Calculated properties

## CdTiN₂ [Pna2₁, orthorhombic]
DFT (r2SCAN) results
mass that the first step takes up as O2: 17.0 %

## LiCuIn₂Te₄ [I-4, tetragonal]
r²SCAN+rVV10 results
mass that the first step takes up as O2: 3.9 %

## Mo5S16 [P1]
r²SCAN+rVV10 results
mass that the first step takes up as O2: 32.2 %